Simulation summary

* diffusion of the pair of substitutional Cl and a vacancy on Ni sites along the Σ7 (321)[-111] symmetric tilt grain boundary in CsCl-type NiAl: DFT-PBEsol (remark: not checked against measurements) ΔE_seg (reference: same defect in bulk NiAl, negative = segregation favored) -1.62 eV
* diffusion of the Ni self-interstitial along the coincidence interface of NiAl(110) with N-terminated wurtzite AlN(000-1), commensurate 8:11 interface supercell, rotated 12.4°, AlN strained 3.7%/-2.7%: DFT-PBEsol (remark: the same calculation in r2SCAN missed its lab check; an idealized interface) ΔE_seg (reference: same defect in bulk NiAl, negative = segregation favored) -3.42 eV